We ran HSE06 on Lu2Ga2P2SbAs in P2 and found that its calculated band gap is 0.00 eV.